* AlInPSb (R3m), (0001)-plane biaxial strain: -1.2%: r2SCAN density of states within about 0.2 eV of the Fermi level 0.034 states/eV per atom, energy relative to the unstrained cell 3.053 meV/atom, mean in-plane stress, positive in tension -1.486 GPa
* Sn2CdAs2 (R-3m): HSE12s density of states within about 0.2 eV of the Fermi level 0.249 states/eV per atom
* WTaGeSi3 (P4mm), (100)-plane biaxial strain: -1.6%: r2SCAN+SOC density of states within about 0.2 eV of the Fermi level 0.214 states/eV per atom
* NiAuSb2 (P-3m1): HISS density of states within about 0.2 eV of the Fermi level 0.318 states/eV per atom, mean Fermi velocity 9.008 10⁵ m/s
* W2IrNi (Pmm2): HSE06 density of states within about 0.2 eV of the Fermi level 0.471 states/eV per atom, mean Fermi velocity 5.579 10⁵ m/s
* Pt4Cu (I4/m), (001)-plane biaxial strain: -0.8%: PBEsol density of states within about 0.2 eV of the Fermi level 1.258 states/eV per atom, energy relative to the unstrained cell 1.107 meV/atom, mean in-plane stress, positive in tension -1.730 GPa
* Os4Al3Si (P4/mmm): HSE06 density of states within about 0.2 eV of the Fermi level 0.454 states/eV per atom
* CsCl-type ruthenium aluminide: r2SCAN+rVV10 density of states within about 0.2 eV of the Fermi level 0.742 states/eV per atom, mean Fermi velocity 5.912 10⁵ m/s, Drude plasma energy (mean over directions) 8.081 eV, resistivity times mean free path, ρλ (mean over directions) 5.520 10⁻¹⁶ Ω m²
* ZnCo2ZrHf (Imm2), +1.5% axial strain in the [010] direction: LDA density of states within about 0.2 eV of the Fermi level 0.902 states/eV per atom
* AlRuTi4C2 (P-6m2), fixed Zr4RuAlC2 cell: LDA density of states within about 0.2 eV of the Fermi level 0.707 states/eV per atom
* Ag4La (I4/mmm): LDA density of states within about 0.2 eV of the Fermi level 0.427 states/eV per atom
* AuIn2Ag (I4mm): r2SCAN density of states within about 0.2 eV of the Fermi level 0.311 states/eV per atom, mean Fermi velocity 10.35 10⁵ m/s, Drude plasma energy (mean over directions) 7.419 eV, Drude plasma energy (in the basal plane) 7.558 eV, Drude plasma energy (along c) 7.132 eV, resistivity times mean free path, ρλ (mean over directions) 11.13 10⁻¹⁶ Ω m²